According to r2SCAN+SOC, n-type carriers in monoclinic TiY4O4Se4 in C2/m (remark: The undoped crystal's own electrons and holes change the coefficient by 10 μV/K or more up to 10¹⁸ per cm³ at 600 K and up to 10¹⁹ at 900 K, and the second set's often at heavier doping and lower temperature too. Those values hang on the gap, and on giving electrons and holes the same relaxation time. r2SCAN usually makes a gap too narrow. HSE06 gives these bands a gap of 1.18 eV) has a 600 K Seebeck coefficient when doped to 1e+18 carriers per cubic centimeter of -481 uV/K, a 600 K Seebeck coefficient when doped to 1e+19 carriers per cubic centimeter of -424 uV/K, a 600 K Seebeck coefficient when doped to 1e+20 carriers per cubic centimeter of -229 uV/K and a 600 K Seebeck coefficient when doped to 1e+21 carriers per cubic centimeter of -25 uV/K.